Calculations on Sr₃Al₂Si₂ (space group Immm) (r2SCAN-relaxed structure, a < b < c) with HSE06 yield a (ρ₀λ)_a, constant mean free path of 25.5 ×10⁻¹⁶ Ω m², a ρ₀λ product along b (constant mean free path approximation) of 36.4 ×10⁻¹⁶ Ω m², a product of bulk resistivity and electron mean free path for current along c, with constant mean free path of 435 ×10⁻¹⁶ Ω m² and a ρλ (constant λ, from direction-averaged σ) of 43.5 ×10⁻¹⁶ Ω m².

Calculations on Mg₃Pt (space group P6₃/mmc) (r2SCAN-optimized geometry) with LAK yield a (ρ₀λ)_a, constant mean free path of 11.3 ×10⁻¹⁶ Ω m², a product of bulk resistivity and electron mean free path for current along c, with constant mean free path of 10.5 ×10⁻¹⁶ Ω m² and a ρλ (constant λ, from direction-averaged σ) of 11.0 ×10⁻¹⁶ Ω m².

With RPBE, we obtain for V (space group Im-3m) (remark: not checked against measurements) a ρ₀ × λ, isotropic constant electron mean free path of 3.59 ×10⁻¹⁶ Ω m².

With r2SCAN, we obtain for Lu₅Ni₂In₄ (space group Pbam) (DFT-r2SCAN optimised structure, c0 < a0 < b0) a (ρ₀λ)_a, constant mean free path of 25.2 ×10⁻¹⁶ Ω m², a ρ₀λ product along b (constant mean free path approximation) of 44.8 ×10⁻¹⁶ Ω m², a product of bulk resistivity and electron mean free path for current along c, with constant mean free path of 12.2 ×10⁻¹⁶ Ω m² and a ρλ (constant λ, from direction-averaged σ) of 20.8 ×10⁻¹⁶ Ω m².

With LAK, we obtain for B2 AuZn (space group Pm3̄m) (remark: not checked against measurements; the lattice has imaginary phonons at 295 K in one or more functionals) a ρ₀ × λ, isotropic constant electron mean free path of 8.30 ×10⁻¹⁶ Ω m².

With LAK, we obtain for Pd2In (space group Pnma) (r2SCAN structure, axes b < a < c) a (ρ₀λ)_a, constant mean free path of 20.5 ×10⁻¹⁶ Ω m², a ρ₀λ product along b (constant mean free path approximation) of 11.0 ×10⁻¹⁶ Ω m², a product of bulk resistivity and electron mean free path for current along c, with constant mean free path of 10.2 ×10⁻¹⁶ Ω m² and a ρλ (constant λ, from direction-averaged σ) of 12.6 ×10⁻¹⁶ Ω m².

With LAK, we obtain for tetragonal moly disilicide (remark: not checked against measurements) a (ρ₀λ)_a, constant mean free path of 70.3 ×10⁻¹⁶ Ω m², a product of bulk resistivity and electron mean free path for current along c, with constant mean free path of 59.2 ×10⁻¹⁶ Ω m² and a (ρ₀λ)_avg, average over transport directions, constant mean free path of 66.2 ×10⁻¹⁶ Ω m².

With r²SCAN with spin–orbit coupling, we obtain for CoSn-type RhPb (remark: not checked against measurements; the lattice has imaginary phonons at 295 K in one or more functionals) a (ρ₀λ)_a, constant mean free path of 56.0 ×10⁻¹⁶ Ω m², a product of bulk resistivity and electron mean free path for current along c, with constant mean free path of 6.49 ×10⁻¹⁶ Ω m² and a (ρ₀λ)_avg, average over transport directions, constant mean free path of 15.8 ×10⁻¹⁶ Ω m².

With r2SCAN, we obtain for B2 PdAl (space group Pm-3m) (remark: not checked against measurements) a ρ₀ × λ, isotropic constant electron mean free path of 8.11 ×10⁻¹⁶ Ω m².

Calculations on BaMg2Ge2 (space group I4/mmm) (r2SCAN structure) with r2SCAN yield a (ρ₀λ)_a, constant mean free path of 63.9 ×10⁻¹⁶ Ω m², a product of bulk resistivity and electron mean free path for current along c, with constant mean free path of 60.3 ×10⁻¹⁶ Ω m² and a ρλ (constant λ, from direction-averaged σ) of 62.6 ×10⁻¹⁶ Ω m².

With LAK, we obtain for Y₂Ir₃Si₅ (space group Ibam) (DFT-r2SCAN optimised structure, c0 < a0 < b0) a (ρ₀λ)_a, constant mean free path of 35.6 ×10⁻¹⁶ Ω m², a ρ₀λ product along b (constant mean free path approximation) of 31.0 ×10⁻¹⁶ Ω m², a product of bulk resistivity and electron mean free path for current along c, with constant mean free path of 23.6 ×10⁻¹⁶ Ω m² and a ρλ (constant λ, from direction-averaged σ) of 29.2 ×10⁻¹⁶ Ω m².

Calculations on spinel CuZr₂S₄ (r2SCAN-optimized geometry) with r2SCAN yield a ρ₀ × λ, isotropic constant electron mean free path of 22.1 ×10⁻¹⁶ Ω m².

With r2SCAN, we obtain for Zr₂PdH₂ (space group I4/mmm) (r2SCAN-optimized geometry) a (ρ₀λ)_a, constant mean free path of 9.17 ×10⁻¹⁶ Ω m², a product of bulk resistivity and electron mean free path for current along c, with constant mean free path of 9.45 ×10⁻¹⁶ Ω m² and a ρλ (constant λ, from direction-averaged σ) of 9.26 ×10⁻¹⁶ Ω m².

Calculations on Sr₃Au₂ (space group R3̄) (r2SCAN-optimized geometry) with LAK yield a (ρ₀λ)_a, constant mean free path of 40.5 ×10⁻¹⁶ Ω m², a product of bulk resistivity and electron mean free path for current along c, with constant mean free path of 25.7 ×10⁻¹⁶ Ω m² and a ρλ (constant λ, from direction-averaged σ) of 34.0 ×10⁻¹⁶ Ω m².

With r2SCAN, we obtain for L12 ScGa3 (space group Pm-3m) (remark: not checked against measurements) a ρ₀ × λ, isotropic constant electron mean free path of 9.22 ×10⁻¹⁶ Ω m².

Calculations on LiNi₂P₂ (space group I4/mmm) (r2SCAN-optimized geometry) with LAK yield a (ρ₀λ)_a, constant mean free path of 11.0 ×10⁻¹⁶ Ω m², a product of bulk resistivity and electron mean free path for current along c, with constant mean free path of 12.3 ×10⁻¹⁶ Ω m² and a ρλ (constant λ, from direction-averaged σ) of 11.4 ×10⁻¹⁶ Ω m².